| Formula | Case | Method | Remark | Spectral width of the emission at T = 0 K (e⁻ capture, initial q = 0) [eV] | Emission FWHM at 0 K for hole capture in charge state -1 [eV] |
|---|---|---|---|---|---|
| 4H-SiC | Sc dopant on a Si site paired with a missing Si atom (Sc(Si)–v(Si)), on the quasi-cubic site of Si and the quasi-cubic site of Si, net spin 1 μB at charge 0 and 2 μB at charge -1 | HISS | the same atoms are lower as another defect; the spin is unsure; may be a broken-symmetry spin state; such values missed their lab check | 0.40 | 0.47 |